Compound & Symmetry & Method & Result \\
\hline
InI$_{2}$ & Pnna & r2SCAN+rVV10 & splitting of the top two valence bands 0.00 eV \\
Ni(NO$_{3}$)$_{2}$ & Pa$\bar{3}$ & r2SCAN+U & m*$_{DOS}$ (electrons) 29 m₀; N$_{c}$ at 300 K 3.9e+21 per cm³; energy separation to the next conduction band of the same spin 0.00 eV; separation between E$_{c}$↑ and E$_{c}$↓ 0.01 eV; m$_{h}$ 4.0 m₀; hole DOS mass m$_{dh}$ 4.7 m₀ \\
Ti$_{2}$PdAu$_{6}$ & C2/m & DFT (r2SCAN) & average QTAIM atomic volume of Ti 10.2 Å^3; average QTAIM atomic volume of Pd 16.5 Å^3; average QTAIM atomic volume of Au 19.0 Å^3 \\
PuTcB$_{2}$ & Pnma & DFT (r2SCAN) & net magnetic moment μ 0.0 μB/atom \\
Ba$_{2}$CaCu$_{2}$ZnO$_{6}$ & P4/mmm & r2SCAN+U & size of the Ca NMR quadrupolar coupling C$_{Q}$ 1.11 MHz; maximum calcium nuclear quadrupole resonance (NQR) frequency 0.238 MHz; V$_{zz}$(Cu) -3.86 ×10²¹ V/m²; asymmetry parameter of the electric field gradient at Cu 0.00; size of the Cu NMR quadrupolar coupling C$_{Q}$ 20.6 MHz; maximum copper nuclear quadrupole resonance (NQR) frequency 10.3 MHz \\
Mg$_{2}$SnGeP$_{4}$ & I$\bar{4}$ & hybrid DFT (HSE06) & calculated minimum direct band gap 2.27 eV; calculated E$_{g}$ (with SOC) 2.26 eV; calculated lowest direct bandgap including spin-orbit interaction 2.26 eV \\
Zr4ZnAl & I422 & DFT (r2SCAN) & intraband plasma frequency 2.81 eV; root mean square (RMS) electron velocity on the Fermi surface 3.10 ×10⁵ m/s; ρλ 21.1 ×10⁻¹⁶ Ω m²; smallest principal plasma frequency 2.27 eV; ħω_p (max) 3.65 eV; resistivity × MFP along the best axis 12.7 ×10⁻¹⁶ Ω m² \\
Y$_{2}$Nb$_{3}$Si$_{4}$ & P2$_{1}$/c & DFT (r2SCAN) & optical absorption per unit volume of a small spherical particle in water between 400 and 700 nm 13 μm²/μm³; optical absorption per unit volume of a small spherical particle in water between 700 and 1350 nm 5.2 μm²/μm³ \\